Compound	Space group	Case	Theory	Remark	Result
bare wurtzite ZnO(10-10)	-	Zn atom (in C2H5Zn; bonded to C, and to O of the surface) of the adsorbed product of the step ZnEt2 → ZnEt* + Et*, coverage 0.75 per nm²	r²SCAN on r²SCAN+rVV10 geometries	the product may have lower forms	Bader charge on Zn in the ground state 0.95 e; final-state Bader charge of Zn, including the core-hole charge 1.47 e; number of electrons gained by the adsorbate on core-hole formation from Bader analysis, which overestimates the charge transfer 0.23
niobium diboride	#191	vacancy-assisted zinc migration, replacing niobium, with a niobium-site vacancy as its partner	r2SCAN	-	Bader charge on Zn at the saddle point 0.60 e; Zn magnetic moment at the saddle point 0.06 μ_B; relaxation volume ΔV<sub>rel</sub> at the transition state 1.9 Å³; closest Zn-B contact in the saddle-point configuration 2.20 angstrom; closest Zn-Nb contact in the saddle-point configuration 2.54 angstrom